Computed values

Al3PAs2 (P3m1), -2.4% biaxial strain in the (0001) plane by GFN1-xTB (tight binding) -> energy relative to the unstrained cell 11.60 meV/atom, mean in-plane stress, positive in tension -3.739 GPa